{"formula": "Ga2Hf6Ni", "sg": "P-62m", "case": "uniaxial [0001] strain of -1%", "xc": "PET-OMat-S (machine-learned potential)", "cell volume per atom [Å3/atom]": 19.3}
{"formula": "CdRu4Y6Zn", "sg": "P4/mmm", "xc": "GGA-PBEsol", "cell volume per atom [Å3/atom]": 20.4}
{"formula": "Cu5PtTaTi", "sg": "Pmm2", "case": "(001) biaxial strain, ε = -1.2%", "xc": "PET-MAD-S 1.6 (machine-learned potential)", "cell volume per atom [Å3/atom]": 13.4}
{"formula": "AlCTa2 MAX phase", "xc": "MACE-MPA-0 (machine-learned potential)", "cell volume per atom [Å3/atom]": 14.4}